Simulation summary

ωB97M-V/C-PCM//B3LYP-D4 run on solution-phase reaction HF + GeH₂F(SiH₃) → GeHF₂(SiH₃) + H₂ (solvent: water), 1 M undissociated species in pure water, implicit solvent only (remark: checked against only a few measurements) finished: Gibbs energy of reaction at 25 °C = -46.0 kJ/mol
ωB97M-V/SMD//B3LYP-D4 run on aqueous-phase reaction HF + Si(OH)₂(CH₃)(OSi(OH)₃) → SiF(OH)₂(CH₃) + Si(OH)₄, 1 M undissociated species in pure water, implicit solvent only (remark: checked against only a few measurements; the continuum hydrates HF too weakly) finished: Gibbs energy of reaction at 25 °C = -35.1 kJ/mol, electronic energy of reaction = -24.3 kJ/mol